TaN [P-62m] by PW91 (remark: doubtful: it includes the strain energy of another functional's geometry) => formation energy -1.19 eV/atom; vs expt.: TaN (phase not stated): formation enthalpy -252 kJ/mol (298 K)
IrNiSi2 [Pmm2] by PBE => a 2.913 Å, b-axis length 3.543 Å, lattice parameter c 14.93 Å, ρ<sub>calc</sub> 9.928 g/cc, mean nearest-neighbour (NN) spacing 2.376 Å
C1 Ge3 Si1 [R3m, No. 160], -3% uniaxial strain along [0001] by GFN1-xTB (tight binding) => V/N 19.2 Å^3/atom
cubic perovskite BZO, -2.4% uniaxial strain along [110] by vdW-DF-cx (remark: doubtful) => hole eff. mass (directional harmonic avg.) 1.176 mₑ